{"compound": "MoTeTl", "space_group": "P6_3/mmc, hexagonal", "method": "r2SCAN+rVV10", "density [g/cm³]": 8.85, "energy above competing phases [meV/atom]": 100, "cohesive energy [eV/atom]": 3.81, "states at Fermi level [per eV per atom]": 0.42}
{"compound": "Heusler GeLiPd2", "method": "DFT (PBE)", "density [g/cm³]": 8.64, "cohesive energy [eV/atom]": 3.79, "states at Fermi level [per eV per atom]": 0.46}
{"compound": "CuNiYb2", "space_group": "Amm2, orthorhombic", "method": "DFT (r2SCAN)", "density [g/cm³]": 9.50, "energy above competing phases [meV/atom]": 6, "cohesive energy [eV/atom]": 3.39, "states at Fermi level [per eV per atom]": 1.06}
{"compound": "TlBr2", "space_group": "I-42m", "method": "vdW-DF-cx", "density [g/cm³]": 5.38, "energy above competing phases [meV/atom]": 18}
{"compound": "Cu2O5S", "space_group": "Fddd, orthorhombic", "experiment": "Cu2O5S (dolerophanite, C2/m): density = 4.171 g/cm³ (298 K, X-ray diffraction)", "method": "DFT (r2SCAN)", "density [g/cm³]": 4.46, "cohesive energy [eV/atom]": 4.18}
{"compound": "Co2ScZr", "space_group": "Fm-3m, cubic", "method": "DFT (r2SCAN)", "density [g/cm³]": 6.60, "energy above competing phases [meV/atom]": -8, "cohesive energy [eV/atom]": 5.14, "states at Fermi level [per eV per atom]": 0.41}
{"compound": "Cl6K3Lu", "space_group": "R3, rhombohedral", "method": "DFT (PBE)", "density [g/cm³]": 2.52, "energy above competing phases [meV/atom]": 8, "cohesive energy [eV/atom]": 3.69}
{"compound": "B4Nb3", "space_group": "Immm, orthorhombic", "experiment": "density = 7.3 g/cm³", "method": "DFT (r2SCAN)", "density [g/cm³]": 7.30, "energy above competing phases [meV/atom]": -6, "cohesive energy [eV/atom]": 7.13, "states at Fermi level [per eV per atom]": 0.28}